First-principles data

When tetragonal In1 Pd2 Th2 in P4/mbm, No. 127 is calculated with DFT (r2SCAN), the atomic volume is 24.0 Å^3/atom.